First-principles data

Calculations on BaLa2MgO5 (Immm) with DFT (r2SCAN) yield a cell volume per atom of 16 Å^3/atom.
Calculations on AlCuS4Sn (I-4) with MACE-MPA-0 (machine-learned potential) yield a cell volume per atom of 22 Å^3/atom.